Computed values

Pca2₁ Hf0.5Zr0.5O2 with 6.25% Sr on cation sites, compensated by vacancies on 3.12% of O sites, clamped to the polar phase's (001) plane at -2% biaxial strain, in its own lowest orientation, one quasi-random Hf15Zr15Sr2O62 cell
functional: r2SCAN
remark: not checked against measurements
shortest edge of the pseudocubic cell: 4.957 Å
middle edge of the pseudocubic cell: 5.184 Å
longest edge of the pseudocubic cell: 5.314 Å

interstitial O in amorphous In-Ga-Zn oxide (In:Ga:Zn = 2:1:2), mean over sites
functional: HSE06
remark: a learned potential made the glass; not checked against measurements; it may sooner change its charge at some sites; a lower hop is often missed
lowest single-hop barrier (charge -2, the spare oxide ion moves on): 0.60 eV